DFT results

HSE06+D3(BJ) predicts that Bi on the Te site (BiTe) (site 1 of 2) in In4Te2SeS in R3m (1 of 8 replaced) (remark: doubtful) has a computed widest gap near the Fermi level of 0.457 eV, a net spin moment of the cell of 0.000 μB and a largest spin moment on one atom of 0.000 μB. vdW-DF-cx gives RhCu7 in Fm-3m a density of states within about 0.4 eV of the Fermi level of 0.497 states/eV per atom. r²SCAN predicts that a neutral Ru vacancy (VRu) (site 1 of 2) in Ti5Ru4Ga in P4/mmm (supercell size: 40 atoms) has a density of states within about 0.4 eV of the Fermi level of 0.497 states/eV per atom. PBEsol gives the (100) facet of SrMgAg in P4/nmm (4.5 Å thick film) a surface energy of 0.64 J/m². rev-vdW-DF2 gives a neutral Cd vacancy (VCd) (site 5 of 6) in Cd3STe2 in P3m1 (supercell size: 48 atoms) a computed gap between filled and empty levels of 0.000 eV. PBEsol+SOC predicts that MnPdPtO6 in P312 has a net magnetic moment of 0.33 μB per atom. r2SCAN+rVV10 gives Ir3Pt2Pd in P-1 a density of states within about 0.4 eV of the Fermi level of 1.181 states/eV per atom. PBEsol gives a neutral Cl vacancy (VCl) (site 1 of 3) in Cs2AgCl3 in Pnma (supercell size: 48 atoms) a net spin moment of the cell of 1 μB and a largest spin moment on one atom of 0.187 μB. r²SCAN predicts that the (110) facet of HgGeSb2 in I-42d (4.5 Å thick film) has an ionization potential of 4.99 eV. PET-MAD-S 1.6 (machine-learned potential) predicts that the (100) facet of Zr3CP in Cmcm (3.4 Å thick film) has a surface energy of 2.16 J/m². r²SCAN gives Sb on the Nb site (SbNb) in a sheet of HfNb2Se6 (1 of 6 replaced) a substitution energy of 2.18 eV. HSE06 gives a neutral O vacancy (VO) (site 1 of 3) in gadolinium pyrosilicate (Gd2Si2O7) in C2/m (33-site supercell, all Δμ = 0 relative to the elemental phases) (remark: doubtful: it includes the strain energy of another functional's geometry) a formation energy of 6.00 eV. mBEEF predicts that the (001) facet of SrLaAgSe3 in P21/m (9.7 Å thick film) has an electron affinity of 3.35 eV. PBEsol predicts that the (111) facet of Ti6CSb2 in Fm-3m (4.8 Å thick film) has a work function of 4.12 eV. rev-vdW-DF2 predicts that Mo4S2Se5Te in P3m1 has a computed gap between filled and empty levels of 0.171 eV. PBEsol gives TiTaPt2Al4 in Pmm2 a density of states within about 0.4 eV of the Fermi level of 0.652 states/eV per atom.